PbSSeSn (11-20) [R3m] (t_film = 10.5 Å) was studied in WC, where its ionization potential (IP) equals 4.29 eV.
PW [I41md] was studied in SevenNet-l3i5 (machine-learned potential), where its formation enthalpy equals -0.44 eV atom⁻¹.
The neutral S vacancy (site 1 of 4) in NbS8SnW2 [P-6m2] (36-atom supercell, referenced to the pure elements) was studied in LAK (remark: doubtful: it includes the strain energy of another functional's geometry), where its formation energy E_f equals 3.50 eV.
Within BLYP, Ge replacing Al (next to 1 As and 3 P) in ordered AlP0.5As0.5 [R3m] (+4.5% (0001) biaxial strain ({111} of the parent cubic lattice), 1 out of 14 replaced) (remark: doubtful: it includes the strain energy of another functional's geometry) is found to have a substitutional energy of 2.41 eV.
Within LAK, a sheet of 3R-MoS2 [R3m] (1 layer) (remark: doubtful) is found to have a hole conductivity effective mass (directional harmonic mean) of 2.997 mₑ.
Within MACE-MPA-0 (machine-learned potential), BaO2Zr (11-20) [R3m] (t_film = 3.7 Å) is found to have an E_surf of 0.10 J m-2.
Within PBE+D3(BJ), Mg5O6Zn (010) [Cmmm] (t_film = 12.7 Å) is found to have an EA of 1.76 eV.
A freestanding sheet of Ga3In3S2SeTe3 was studied in PET-OMAD-S (machine-learned potential), where its formation enthalpy equals -0.33 eV atom⁻¹.
Cd2MgO6Zn3 (10-10) [P31m] (t_film = 10.2 Å) was studied in PBE, where its EA equals 4.65 eV.
Within PBEsol, the (11-20) surface of TaWMoP3 [P3m1] (6.5 Å film) is found to have a mean nearest-neighbor separation of 2.405 Å, a distance between the top and bottom atomic planes of the slab of 5.154 Å and a min. internuclear distance of 2.347 Å.
Within PBEsol, the neutral Ca vacancy in CaSb2 [Cmcm] (simulation box of 30 atoms) is found to have a mean outward relaxation of the nearest neighbours around the defect of -0.088 Å and a max. displacement of host atoms of 0.150 Å.
Within LDA, wurtzite BP is found to have a unit-cell parameter a of 3.164 Å and a c of 5.250 Å.
Within PBEsol, AlC2V [P63mc] is found to have an elastic tensor component C33 of 179.6 GPa and an elastic tensor component C44 of 65.65 GPa.
Within LDA, C2GaV [P63mc] is found to have a hole conductivity effective mass (directional harmonic mean) of 0.698 mₑ.
A (010)-cut slab of O5Ta2 (~13 Å thick, outermost O replaced by Se) was studied in PBE, where its DOS near EF (about ±0.2 eV) equals 0.381 states/eV per atom.
A (010)-cut slab of N2OSi2 (~8 Å thick, outermost N replaced by As) was studied in HSE06@PBE, where its computed band gap equals 1.68 eV.
The (110) surface of γ-CuI [F-43m] (6.3 Å film) was studied in r²SCAN, where its EA equals 3.80 eV. Experiment gives CuI (F-43m) an electron affinity of 3 eV.
Within PBEsol, alpha-SiZr (100) (t_film = 13.9 Å) is found to have an E_surf of 2.58 J m-2.
NiSi (100) [Pmmn] (t_film = 7.4 Å) was studied in PBEsol, where its mean nearest-neighbor separation equals 2.300 Å, its distance between the top and bottom atomic planes of the slab equals 5.899 Å and its min. internuclear distance equals 2.255 Å.
hcp Cs (0001) (t_film = 13.2 Å) was studied in r2SCAN+D3(BJ), where its DOS near EF (about ±0.2 eV) equals 1.169 states/eV per atom.
Be4CdS3Se2 (11-20) [R3m] (t_film = 5.4 Å) was studied in HSE06, where its computed lowest direct bandgap equals 3.458 eV.
ordered CuAl0.5Ga0.5O2 (11-20) [P-3m1] (t_film = 7.4 Å) was studied in PBE+D3(BJ) (remark: doubtful: it includes the strain energy of another functional's geometry), where its E_surf equals 1.63 J m-2.
tetragonal ClLaO (101) (t_film = 14.2 Å) was studied in BLYP, where its EA equals 1.90 eV.
Ga replacing Zn (site 2 of 3) in ordered Mg0.5Zn0.5O [P3m1] (site fraction 1/9) was studied in PBE, where its unit-cell parameter a equals 3.304 Å, its c equals 15.69 Å, its average distance from the dopant site to its 4 nearest neighbors equals 1.919 Å and its relative change in volume per atom equals 0.672 %.